DFT results

[LC-ωPBE + transition-state theory with a kT/h prefactor] a Si dangling bond (backed by two Si and one O) near the interface of HfO2/SiO2 on Si(001) (model 2), 0.5 Å into the Si from interface 1, the upper (001) face of Si against SiO2, total charge 0, reaction: Si• + HF → Si-F + H (remark: one path at one site in one model; the released atom ends up bonded, not free; an end point may not be fully relaxed; not checked against measurements): log10(k_rev/s⁻¹) with zero-point energy correction at 125 °C = -29.8, log10(k_rev/s⁻¹) with zero-point energy correction at 400 °C = -12.1
[r²SCAN + transition-state theory with a kT/h prefactor] a Si dangling bond (backed by two Si and one O) near the interface of HfO2 on Si(001), 0.4 Å into the Si from interface 1, the upper (001) face of Si against HfO2, total charge 0, reaction: Si• + NH3 → Si-NH2 + H (remark: one path at one site in one model; the bonds that change differ from those named; the released atom ends up bonded, not free; the products have a lower arrangement; not checked against measurements): log10(k_rev/s⁻¹) with zero-point energy correction at 125 °C = 8.2, log10(k_rev/s⁻¹) with zero-point energy correction at 400 °C = 10.3
[r²SCAN + transition-state theory with a kT/h prefactor] ordinary bond between two Si atoms near the boundary between SiO2 and Si0.5Ge0.5(001) epitaxially strained to Si, 1.6 Å into the Si0.5Ge0.5 from interface 1, total charge 0, reaction: Si-Si + NH3 → Si-NH2 + H-Si (remark: one path at one site in one model; an end point may not be fully relaxed; not checked against measurements): log10(k_rev/s⁻¹) with zero-point energy correction at 125 °C = -8.1, log10(k_rev/s⁻¹) with zero-point energy correction at 400 °C = 0.7